Computed values

According to r²SCAN+rVV10, I$_{4}$K$_{2}$NaRb (P2/m) has an energy separation between the two highest valence bands of 0.00 eV.

According to DFT (r2SCAN), CuHfInRh (F-43m) has an average Hf Bader charge of 1.63 e, an average Rh Bader charge of -1.39 e, an average Cu Bader charge of -0.45 e and an average In Bader charge of 0.21 e.